HSE06 predicts that Al<sub>4</sub>Co<sub>5</sub>NiTa<sub>2</sub> (space group I4/mmm, #139) has an E<sub>form</sub> of -0.30 eV per atom.